Simulation summary

Q: What does r²SCAN+rVV10 give for orthorhombic TaI$_{4}$ (Cmc2$_{1}$)?
A: The density ρ is 6.34 g/cm^3, the energy above the convex hull of competing phases is 8 meV/atom and the cohesive energy (E$_{coh}$) is 3.36 eV per atom.

Task: estimate the r²SCAN+rVV10 result for Be2AlCN (R3m).
Answer: density ρ 2.77 g/cm^3, energy above the convex hull of competing phases 147 meV/atom and cohesive energy (E$_{coh}$) 5.51 eV per atom

Q: What does DFT (r2SCAN) give for monoclinic Na$_{2}$FeCrS$_{4}$ (P2/m)?
A: The density ρ is 3.24 g/cm^3, the energy above the convex hull of competing phases is 44 meV/atom and the cohesive energy (E$_{coh}$) is 3.81 eV per atom.

Task: estimate the DFT (r2SCAN) result for Zr3Ni2RhAl3 (P-62m).
Answer: density ρ 6.48 g/cm^3, cohesive energy (E$_{coh}$) 5.47 eV per atom and total density of states (TDOS) at E$_{F}$ 0.574 per eV per atom

Task: estimate the r²SCAN+rVV10 result for cubic vacancy-ordered double perovskite Rb$_{2}$SnI$_{6}$.
Answer: density ρ 4.58 g/cm^3 and cohesive energy (E$_{coh}$) 2.54 eV per atom

Task: estimate the DFT (r2SCAN) result for tetragonal Cu$_{2}$InGaTe$_{4}$ (I$\bar{4}$).
Answer: density ρ 5.92 g/cm^3, energy above the convex hull of competing phases 4 meV/atom and cohesive energy (E$_{coh}$) 3.11 eV per atom

Task: estimate the DFT-PBE result for cubic UMgRu$_{2}$ (Fm$\bar{3}$m).
Answer: density ρ 11.16 g/cm^3, energy above the convex hull of competing phases 30 meV/atom, cohesive energy (E$_{coh}$) 5.50 eV per atom and total density of states (TDOS) at E$_{F}$ 1.91 per eV per atom

As measured, CeSi2 (I41/amd) has a density of 5.45 g/cm³.
Q: What does DFT-PBE give for tetragonal CeSi$_{2}$ (I4$_{1}$/amd)?
A: The density ρ is 5.47 g/cm^3, the energy above the convex hull of competing phases is -55 meV/atom, the cohesive energy (E$_{coh}$) is 5.15 eV per atom and the total density of states (TDOS) at E$_{F}$ is 1.65 per eV per atom.

Task: estimate the r²SCAN+rVV10 result for monoclinic CrO$_{2}$F$_{2}$ (P2$_{1}$/c).
Answer: density ρ 3.31 g/cm^3, energy above the convex hull of competing phases 115 meV/atom and cohesive energy (E$_{coh}$) 4.27 eV per atom

Q: What does DFT (r2SCAN) give for Cd2(CN2)F2 (C2/m)?
A: The density ρ is 4.95 g/cm^3, the energy above the convex hull of competing phases is 36 meV/atom and the cohesive energy (E$_{coh}$) is 4.06 eV per atom.

Q: What does r²SCAN+rVV10 give for orthorhombic Cs$_{2}$RhS$_{2}$ (Ibam)?
A: The density ρ is 4.66 g/cm^3, the cohesive energy (E$_{coh}$) is 3.55 eV per atom and the total density of states (TDOS) at E$_{F}$ is 0.273 per eV per atom.

Q: What does DFT-PBE give for monoclinic MnSbS (P2$_{1}$/c)?
A: The density ρ is 6.56 g/cm^3, the energy above the convex hull of competing phases is 100 meV/atom, the cohesive energy (E$_{coh}$) is 3.53 eV per atom and the total density of states (TDOS) at E$_{F}$ is 0.56 per eV per atom.

Q: What does DFT-PBE give for cubic Cs$_{2}$NaFeCl$_{6}$?
A: The density ρ is 3.17 g/cm^3, the energy above the convex hull of competing phases is 30 meV/atom and the cohesive energy (E$_{coh}$) is 3.14 eV per atom.

Q: What does DFT (r2SCAN) give for TlAuS2 (Pnnm)?
A: The density ρ is 7.28 g/cm^3, the energy above the convex hull of competing phases is 28 meV/atom and the cohesive energy (E$_{coh}$) is 3.09 eV per atom.

Q: What does DFT (r2SCAN) give for quadruple perovskite NaCu$_{3}$V$_{4}$O$_{12}$?
A: The density ρ is 5.37 g/cm^3, the energy above the convex hull of competing phases is 30 meV/atom, the cohesive energy (E$_{coh}$) is 5.31 eV per atom and the total density of states (TDOS) at E$_{F}$ is 0.24 per eV per atom.

As measured, PbI2 (2H, P-3m1) has a density of 6.16 g/cm³. As measured, PbI2 (P-3m1) has a cohesive energy of 139.7 kcal/mol.
Task: estimate the r²SCAN+rVV10 result for 12R-PbI$_{2}$.
Answer: density ρ 6.01 g/cm^3, energy above the convex hull of competing phases -732 meV/atom and cohesive energy (E$_{coh}$) 2.74 eV per atom

Q: What does DFT (r2SCAN) give for triclinic Na$_{4}$CaO$_{3}$ (P$\bar{1}$)?
A: The density ρ is 2.42 g/cm^3, the energy above the convex hull of competing phases is 80 meV/atom and the cohesive energy (E$_{coh}$) is 3.61 eV per atom.

Q: What does r²SCAN+U give for tetragonal SrLa$_{3}$ZnNiO$_{8}$ (P4mm)?
A: The density ρ is 6.70 g/cm^3, the energy above the convex hull of competing phases is 28 meV/atom and the total density of states (TDOS) at E$_{F}$ is 0.10 per eV per atom.

Q: What does optB86b-vdW give for monoclinic HgSe$_{2}$ (C2/m)?
A: The density ρ is 7.06 g/cm^3 and the energy above the convex hull of competing phases is 119 meV/atom.

Q: What does DFT-PBE give for orthorhombic MnFeB$_{2}$ (Pmc2$_{1}$)?
A: The density ρ is 6.74 g/cm^3, the energy above the convex hull of competing phases is -7 meV/atom, the cohesive energy (E$_{coh}$) is 5.77 eV per atom and the total density of states (TDOS) at E$_{F}$ is 0.49 per eV per atom.

Task: estimate the r²SCAN+U+rVV10 result for monoclinic MnC2O4·2H2O.
Answer: density ρ 2.45 g/cm^3 and energy above the convex hull of competing phases 49 meV/atom

In experiments on SrB4O7 (Pmn21), the density is 4 g/cm³.
Task: estimate the DFT (r2SCAN) result for SrB4O7 (Pmn21).
Answer: density ρ 4.01 g/cm^3, energy above the convex hull of competing phases -24 meV/atom and cohesive energy (E$_{coh}$) 6.69 eV per atom

Q: What does r²SCAN+D4 give for triclinic Cl$_{4}$O$_{3}$ (P1)?
A: The density ρ is 1.77 g/cm^3.

When Ag2Se (naumannite, P212121) is measured, the density is 8.24 g/cm³ (calculated from X-ray cell).
Task: estimate the r²SCAN+D4 result for orthorhombic Ag$_{2}$Se (Pbcm).
Answer: density ρ 7.72 g/cm^3